PBE+D3(BJ) run on SnCuO2 (P4/nmm, #129) finished: mass per unit volume = 6.177 g/cc, avg. NN distance rNN = 2.024 Å, unit-cell edge length a = 3.826 Å, mean distance d_avg of the 4 nearest atoms from the Cu site = 1.953 Å
PBE run on DyNiAs (P63/mmc, #194) finished: ΔHf = -1.1 eV per atom
PET-OMAD-S (machine-learned potential) run on WNb2SnS8 (C2/m, #12) finished: minimum optical phonon frequency ω_min at the Γ point (imaginary modes negative) = 41.16 cm-1
PET-OMat-S+D3(BJ) (machine-learned potential) run on BiSbTe3 (R3m, #160), +1.5% axial strain in the [1-100] direction finished: atomic volume = 33 A^3/atom
PBE run on SnAl2 (Immm, #71), under biaxial strain of -1.6% in the (010) plane finished: mean density of states in a window of roughly ±0.2 eV centred on EF = 0.448 states/eV per atom, average Fermi velocity = 13.82 10⁵ m/s, average in-plane stress (tensile positive) = -1.927 GPa
LDA run on Ge4SSeTe2 (Cm) (remark: doubtful: it includes the strain energy of another functional's geometry) finished: E_rel (reference: Pm ordering, 33% unlike pairs) = 3.621 meV/atom
PBEsol run on HfTiN2 (P-3m1, #164) finished: atomic volume = 10 A^3/atom
GW (G0W0 from PBE) run on LiOH (P4/nmm, #129), -2.4% axial strain in the [110] direction finished: calculated energy band gap = 7.5 eV
GLLB-SC run on In3GaP4 (Amm2, #38), under biaxial strain of -1.5% in the (001) plane finished: directionally averaged hole effective mass (harmonic mean) = 0.210 m0
PBE run on Pb2ZnCl6 (I4/mmm, #139) finished: me* = 0.43 m0
rev-vdW-DF2 run on NiCl2 (C2/m, #12) (remark: not the ground state) finished: largest local magnetic moment (spin contribution) = 1.421 Bohr magnetons [experiment: NiCl2 (CdCl2 type, R-3m): ordered moment = 2.11 μB (for Ni)]
PBEsol run on BaPbSn2O6 (I4mm, #107) (remark: without LO-TO splitting) finished: ω_max(Γ) = 751 cm-1
SevenNet-l3i5 (machine-learned potential) run on Cs2InPBr6 (P4/mmm, #123) finished: ΔHf = -1.1 eV per atom
PBEsol+D3 run on In5GaSe5S (P3m1, #156) finished: calculated lowest direct bandgap = 0.283 eV
PBE run on Hg3Zn2Se2Te3 (R3m, #160) finished: unit-cell edge length a = 4.452 Å, lattice constant c = 54.80 Å, mass per unit volume = 6.743 g/cc, avg. NN distance rNN = 2.672 Å, min. Se–1NN distance = 2.484 Å, d_max from Se to its first coordination shell = 2.728 Å
PBE run on Ta2VMoP4 (Pm, #6) finished: mass per unit volume = 8.625 g/cc, avg. NN distance rNN = 2.450 Å, unit-cell edge length a = 5.802 Å, lattice parameter b = 3.311 Å, lattice constant c = 6.340 Å, β (conventional cell) = 90.02 °